## 1T-PtSe2 (P-3m1), sheet, 2 layers
LDA results
calculated smallest valence-to-conduction band gap at the same k-point: 0.747 eV

## Al, (111)-oriented slab, about 12 Å thick, with Sb for the outermost Al
LDA results
remark: doubtful: the k-mesh, or the interpolation on it, may be too coarse
mean density of states in a window of roughly ±0.2 eV centred on EF: 0.412 states/eV per atom

## Al2 In1 O6 Sc1 (R3), Sn incorporated on the Al sublattice (Sn_Al) (site 1 of 2), 1 in 8
PBEsol results
remark: doubtful: it includes the strain energy of another functional's geometry
substitutional energy: 5.84 eV

## (10-10)-oriented Co1 Ru1 surface (P-3m1), 6.9 Å film
PBE results
surface formation energy: 2.41 J m⁻²

## (11-20)-oriented Mo1 P1 surface (P6_3/mmc), 8.0 Å film
PBEsol results
workfunction: 4.51 eV

## BPS4 (I222), Ge substituting for P, under +2.4% of biaxial strain in the (001) plane, 16.7% Ge
rev-vdW-DF2 results
remark: doubtful: the moment doesn't fit the electron count, so bands are partly filled on this k-mesh
net magnetic moment of the simulation cell (spin only): 0.530 μ_B
maximum atom-resolved spin moment: 0.045 μ_B

## ordered Al0.25In0.75Se (P1), 2D sheet, 4 layers
LDA results
remark: doubtful
valence band maximum below the vacuum level: 5.44 eV

## (110)-oriented Pt1 Si1 V1 surface (F-43m), 6.1 Å film
PBEsol results
surface formation energy: 1.98 J m⁻²

## ordered Mg0.5Zn0.5O (P3m1), neutral Mg self-interstitial (Mg_i), under +2% of biaxial strain in the (0001) plane, 36-atom cell, from the pure elements
r2SCAN+D3(BJ) results
energy of formation: 2.61 eV

## Al1 As1 Ga2 Sb2 (P3m1)
r²SCAN results
a-axis lattice constant: 4.249 Å
c-axis lattice parameter: 10.38 Å
density ρ: 4.962 g/cc
nearest-neighbor distance averaged over all atoms: 2.559 Å
minimum interatomic distance: 2.460 Å

## Cu1 Se1 (P4/nmm)
r2SCAN+D3(BJ) results
a-axis lattice constant: 3.734 Å
c-axis lattice parameter: 5.334 Å
density ρ: 6.364 g/cc
nearest-neighbor distance averaged over all atoms: 2.408 Å
average spacing between adjacent layers: 5.333 Å
experiment: Cu1 Se1 (P63/mmc): density 5.99 g/cm³ (298 K)

## Al1 Ga1 In1 P3 (P3m1), Cd incorporated on the In sublattice (Cd_In), 1 in 4
PBE results
remark: doubtful: the moment doesn't fit the electron count, so bands are partly filled on this k-mesh
net magnetic moment of the simulation cell (spin only): 0.552 μ_B
maximum atom-resolved spin moment: 0.069 μ_B

## Bi1 In1 Se3 (C2/m), 2D sheet, 2 layers
PBE+D3(BJ) results
cleavage energy Ecl: 0.38 J m⁻²

## Pt1 Zn1 Zr4 (C2/m)
PBEsol results
mean density of states in a window of roughly ±0.2 eV centred on EF: 0.700 states/eV per atom

## ordered W0.5Mo0.5N (Pmm2), neutral missing Mo atom (v_Mo) (site 1 of 2), 32-atom cell
PBE results
mean density of states in a window of roughly ±0.4 eV centred on EF: 0.455 states/eV per atom

## 2H-MoTe2 (P63/mmc), sheet, 2 layers
LDA (VWN) results
remark: doubtful
effective mass of electrons: 0.56 m_e

## (001)-oriented Cs1 O2 Sb1 surface (C2/c), 9.4 Å film
PBEsol results
CBM depth below vacuum: 2.01 eV

## (11-20)-oriented ordered AlP0.5As0.5 surface (R3m), 6.0 Å film
PET-OMat-S (machine-learned potential) results
surface formation energy: 0.82 J m⁻²

## Si5GeN8 (Cc), S substituting for N (site 5 of 8), 1 in 16
PBE results
a-axis lattice constant: 7.922 Å
lattice constant b: 13.88 Å
c-axis lattice parameter: 5.838 Å
doped-site bond distance d_avg, averaged over the 3 nearest neighbours: 2.188 Å
relative change in volume per atom: 4.294 %

## Cd1 Se1 Te1 Zn1 (R3m)
Stillinger-Weber (force field) results
remark: doubtful: the cell and its end members may not have kept one structure
ΔE_mix vs. R3m CdZnTe2 and R3m CdZnSe2: 66.49 meV atom⁻¹

## (100)-oriented Hf1 O2 surface (P4_2/nmc), 3.6 Å film
LDA results
valence band maximum below the vacuum level: 6.38 eV

## maldonite (Au2Bi), neutral missing Bi atom (v_Bi), 24-atom cell
PBE results
mean density of states in a window of roughly ±0.4 eV centred on EF: 0.333 states/eV per atom

## (110)-oriented zinc blende GaN surface (F-43m), 11.1 Å film
Stillinger-Weber (force field) results
surface formation energy: 2.42 J m⁻²

## Hf2ZrCN2 (P-3m1), (10-10) surface, 8.4 Å film
PET-OMat-S (machine-learned potential) results
surface formation energy: 2.54 J m⁻²